First-principles data

| Formula | Symmetry | System | measured | Theory | Remark | Result |
|---|---|---|---|---|---|---|
| C14H8S2 | P21/c | - | - | rVV10 | - | theoretical lowest direct bandgap 2.441 eV |
| Na2O | Pnma | - | - | PBEsol | - | theoretical lowest direct bandgap 1.882 eV |
| hexagonal close-packed Ni | - | -3% biaxial strain in the (10-10) plane | unstrained Ni (Fm-3m): saturation moment per atom = 0.6 μB (bulk value) | PBEsol | - | total magnetic moment per atom 0.6 μB/atom |
| rhombohedral LaAlSe3 | R-3c | - | - | r2SCAN | doubtful: the cell is unstable against strain in DFT | elastic constant C11 68.53 GPa; elastic constant C12 112.9 GPa; elastic constant C13 46.46 GPa; elastic constant C33 97.89 GPa; elastic constant C44 -6.48 GPa |
| tetragonal Au3PS4 | I-42m | - | - | HSE06 | - | theoretical bandgap energy 0.7 eV |
| Pt3Ni3Cd2 | Pmmm | - | - | r2SCAN | - | longitudinal wave velocity of the polycrystalline aggregate 4.337 km/s; speed of sound (shear waves, polycrystal) 2.115 km/s; Debye temperature from elastic constants 290.0 K |
| C2H18CdN2O12S2 | P-1 | at 0.5 GPa | - | HSE06+D3(BJ) | doubtful | directionally averaged hole effective mass (harmonic mean) 3.489 m_e |
| rhombohedral CaNiF6 | R-3 | - | - | PBEsol | doubtful: two programs disagree under PBEsol | optical reflectance for 589 nm light 10.31 %; refractive index n (λ = 589 nm) 1.930 |
| trigonal InAl5N6 | P3m1 | -2% biaxial strain in the (0001) plane | - | r2SCAN | - | εzz (z normal to the (0001) plane) 1.048 % |
| WC-type WN | - | +1.5% uniaxial strain along [0001] | - | r2SCAN-L | - | electronic DOS in a window of about ±0.2 eV centered on the Fermi energy 0.548 states/eV per atom; average Fermi velocity 6.785 10⁵ m/s; strain energy 2.599 meV atom⁻¹; uniaxial normal stress (compression negative) 6.995 GPa |
| trigonal Cs3Na3Bi2 | P3m1 | - | - | PBEsol | - | atomic volume 44 Å3/atom |
| Cd3HgS4 | Amm2 | - | - | HSE06 | - | atomic volume 27 Å3/atom |